{"formula": "hexagonal zinc(II) sulfide", "sg": "P63/mmc", "xc": "r2SCAN meta-GGA", "ΔE relative to P63mc (form 1) [meV atom⁻¹]": 339.5}
{"formula": "hexagonal silicon carbide", "sg": "P-6m2", "xc": "PET-OMat-S (machine-learned potential)", "ΔE relative to P63mc (form 1) [meV atom⁻¹]": 1315}